First-principles data

At the DFT-r2SCAN level, monoclinic Sn6Se2TeS3 [C2, monoclinic] (remark: doubtful: the cell and its end members may not have kept one structure) shows a mixing enthalpy with respect to Immm Sn3SeTe2 and Immm Sn3SeS2 of 4.282 meV atom⁻¹.